Simulation summary

At the DFT (r2SCAN) level, the (001) surface plane of Ca₃InGa (Cmcm, orthorhombic) (5.3 Å thick layer) shows a theoretical band gap E_g of 0.0 eV.
According to HISS, the (100) surface plane of perovskite YGaO₃ (Pnma, orthorhombic) (5.5 Å thick layer) has an IP of 7.3 eV.
At the hybrid DFT (HSE06) level, K2NaSbCl6 (R3) shows a theoretical width of the largest electronic gap close to E_F of 4.173 eV and a theoretical electronic gap between occupied and empty levels of 4.173 eV.
At the DFT (PBEsol) level, a Bi-on-As substitution (site 4 of 4) in Ga₅AlN₂As₄ (Cm, monoclinic) (1 of 12 replaced) (remark: doubtful: it relaxed to a cell whose proportions differ from the given one's by over 8%) shows an electronic density of states near the Fermi level (within about 0.4 eV) of 0.062 states/eV per atom.
At the DFT (PBEsol) level, a Mn-on-Ag substitution (site 1 of 2) in BeAg₂SiSe₄ (I4̄, tetragonal) (25% Mn-doped) shows a net spin magnetisation per cell of 4.042 Bohr magnetons and a maximum local spin moment of 3.725 Bohr magnetons.
According to DFT (r2SCAN), Na₄UO₅ (I4/m, tetragonal) has an average volume per atom of 13 Å^3/atom.
At the HSE03 level, a P-on-O substitution (3-fold site) in LiH₃O₂ (C2/m, monoclinic) (1 of 16 replaced) shows a theoretical width of the largest electronic gap close to E_F of 2.526 eV, a theoretical electronic gap between occupied and empty levels of 1.764 eV, a net spin magnetisation per cell of 1 Bohr magnetons and a maximum local spin moment of 0.375 Bohr magnetons.
According to DFT-LDA, a neutral Ta vacancy in TaPtS₂Se₂ (P3m1, trigonal) (24-atom supercell) has an electronic density of states near the Fermi level (within about 0.4 eV) of 0.330 states/eV per atom.
At the MACE-MPA-0 (machine-learned potential) level, the (010) surface of Y4CoPd (C2/c) (13.1 Å film) shows a specific surface energy of 0.6 J m-2.
At the DFT (PBEsol) level, LiBiZr2O6 (R3) shows an elastic tensor component C13 of 51.25 GPa, an elastic tensor component C33 of 155.8 GPa, an elastic tensor component C44 of 36.40 GPa and a VRH Poisson's ratio of 0.308.
At the optB88-vdW level, a Zr-on-Y substitution (8-fold site) in Y₅Ge₃ (P6₃/mcm, hexagonal) (1 of 20 replaced) shows an electronic density of states near the Fermi level (within about 0.4 eV) of 0.675 states/eV per atom.
At the DFT (PBEsol) level, the (001) surface plane of strontium nickelate (Pnma, orthorhombic) (10.7 Å thick layer) shows an electronic density of states near the Fermi level (within about 0.2 eV) of 0.654 states/eV per atom.
According to HISS, the (110) surface plane of TaNbMoMn (P4mm, tetragonal) (11.0 Å thick layer) has a theoretical band gap E_g of 0.0 eV.
According to PBEsol+DMFT, a Co-on-Mg substitution in bridgmanite (magnesium metasilicate) (Pnma, orthorhombic) (1 of 8 replaced) has a largest screened d-shell local moment in the paramagnetic phase of 2.888 Bohr magnetons and a highest instantaneous on-site magnetic moment of the d electrons of 2.908 Bohr magnetons.
According to DFT (r2SCAN), the (110) surface of Zr2MoAu (P4/mmm) (4.8 Å film) has a mean nearest-neighbour distance of 2.706 Å, a film thickness (nucleus to nucleus) of 2.347 Å and a shortest interatomic distance of 2.654 Å.
At the vdW-DF level, an In-on-Zn substitution (next to 1 Se and 3 Te) in HgZn₃SeTe₃ (Amm2, orthorhombic) (1 of 12 replaced) (remark: doubtful: it includes the strain energy of another functional's geometry) shows a substitution energy of 0.5 eV.